According to r2SCAN+rVV10 with HSE06 band edges, Fm-3m Al(100) on P41212 MgAs4(101) (remark: this method failed a lab check: a barrier's change between two metals on one substrate) has an n-type Schottky barrier height of 0.587 eV and a p-type Schottky barrier height of 0.816 eV.

According to r2SCAN+rVV10 with HSE06 band edges, Mg(0001) [P6<sub>3</sub>/mmc] on a BaTe(100) [Fm-3m] substrate (remark: this method failed a lab check: a barrier's change between two metals on one substrate) has an n-type Schottky barrier height of 0.432 eV and a p-type Schottky barrier height of 1.61 eV.

According to r2SCAN+rVV10 with HSE06 band edges, Ta(111) [Im-3m] on a CdS(10-10) [P6<sub>3</sub>mc] substrate (remark: this method failed a lab check: a barrier's change between two metals on one substrate) has an n-type Schottky barrier height of -0.0633 eV and a p-type Schottky barrier height of 2.25 eV.

According to r2SCAN+rVV10 with HSE06 band edges, V(110) [Im-3m] on a BaZrN<sub>2</sub>(001) [P4/nmm] substrate, coincidence cell 2 (remark: this method failed a lab check: a barrier's change between two metals on one substrate) has an n-type Schottky barrier height of 0.334 eV and a p-type Schottky barrier height of 1.65 eV.

According to r2SCAN+rVV10 with HSE06 band edges, VH<sub>2</sub>(111) [Fm-3m] on a ZnSiAs<sub>2</sub>(110) [I-42d] substrate (remark: this method failed a lab check: a barrier's change between two metals on one substrate) has an n-type Schottky barrier height of 1.02 eV and a p-type Schottky barrier height of 0.676 eV.

According to r2SCAN+rVV10 with HSE06 band edges, a V3B2 (110) [P4/mbm]/BaSnF6 (01-12) [R-3] stack (remark: this method failed a lab check: a barrier's change between two metals on one substrate) has an n-type Schottky barrier height of 1.07 eV and a p-type Schottky barrier height of 6.68 eV.

According to r2SCAN+rVV10 with HSE06 band edges, the interface between Ru(0001) and ZnTiO<sub>3</sub>(0001) has an n-type Schottky barrier height of 1.52 eV.

At the r2SCAN+rVV10 with HSE06 band edges level, Cr(111) [Im-3m] on a ZrGeTe<sub>4</sub>(010) [Cmc2<sub>1</sub>] substrate (remark: this method failed a lab check: a barrier's change between two metals on one substrate) shows an n-type Schottky barrier height of 0.600 eV and a p-type Schottky barrier height of 0.0384 eV.